First-principles data

According to DFT-HSE06, V(Tl)× (site 1 of 2) in orthorhombic NaTl3Br4 (space group Cmmm, No. 65) (calculated in a cell of 32 atoms) has a calculated electronic gap between occupied and empty levels of 0.000 eV.
At the DFT-PBEsol level, Pb(In) (next to 4 P) in orthorhombic ordered InP0.75As0.25 (space group I2_12_12_1, No. 24) (12.5% Pb doping) shows a calculated electronic gap between occupied and empty levels of 0.000 eV.
At the DD-r2SCANH level, Cl substituting for O (4-fold site) in RbScSe2O6 (space group P63mc) (1 in 24) shows a calculated electronic gap between occupied and empty levels of 3.521 eV, a total spin magnetic moment of the cell of 1 μ_B and a max. atomic spin moment ms of 0.192 μ_B.
According to TPSSh, CuSiO3 (space group Pmma) (remark: not the ground state) has a calculated electronic gap between occupied and empty levels of 2.272 eV and a max. atomic spin moment ms of 0.706 μ_B.
At the LDA+U level, Rh(Cu) in delafossite copper gallium oxide (7.69% Rh doping) shows a calculated electronic gap between occupied and empty levels of 0.000 eV.
At the B3LYP level, a neutral Te interstitial in MnTe2S6 (space group C2/m) (27-atom cell) (remark: doubtful: the moment doesn't fit the electron count, so bands are partly filled on this k-mesh) shows a calculated electronic gap between occupied and empty levels of 0.000 eV, a total spin magnetic moment of the cell of 10 μ_B and a max. atomic spin moment ms of 3.880 μ_B.
At the optB88-vdW level, a neutral Se interstitial in Pb7S5SeTe (space group Imm2) (28-atom cell) (remark: doubtful: the cell may not be fully relaxed) shows a calculated electronic gap between occupied and empty levels of 0.000 eV.
According to optB86b-vdW, P(Ge) (site 4 of 6) in hexagonal ordered Sn0.25Ge0.75 (space group P-6m2, No. 187) (1-in-36 replacement) has a calculated electronic gap between occupied and empty levels of 0.000 eV.